clean Cu(111), reaction Ru(EtCp)2 → Ru(EtCp)* + EtCp* (Ru(EtCp)2 = bis(ethylcyclopentadienyl)ruthenium) at a full inhibitor layer of imidazole (bound by imidazole → C3H3N2* + ½ H2; 6.1 per nm²), 1.48 nm² surface unit cell, gas-phase pressure of 10 Pa
functional: transition-state theory on rev-vdW-DF2//r2SCAN+rVV10
remark: not checked against measurements; a surface atom is drawn up, over an unknown barrier; from a constrained structure, not a true saddle; the final products' energy is unknown; with estimated vibrations
log10(net TOF / s⁻¹) at 150 °C, without competing reactions: -46.1
log10(net TOF / s⁻¹) at 250 °C, without competing reactions: -37.4
log10(net TOF / s⁻¹) at 350 °C, without competing reactions: -31.4